Calculated properties

orthorhombic PdNi₅Ge₃ in Amm2 / optB86b-vdW (remark: doubtful: it includes the strain energy of another functional's geometry) / enthalpy of mixing ΔH_mix from the P6̄2m end members Pd₂Ge and Ni₂Ge 36.80 meV atom⁻¹